DFT results

| Formula | Symmetry | System | Theory | Remark | Result |
|---|---|---|---|---|---|
| brannerite-type ZnV2O6 | C2/m | - | HSE06+BSE | - | Eb^exc of the direct-exciton ground state 0.544 eV; first bright exciton energy EX 3.271 eV; index of refraction at 589 nm (excitons included) 2.526 |
| Ga3NPAs | P3m1 | neutral arsenic self-interstitial, 36-atom supercell, elemental reference states | r²SCAN | doubtful: the cells may differ in a second way, such as a distortion that only some of them made, so their differences needn't come from the stated change | ΔEf -0.1 eV |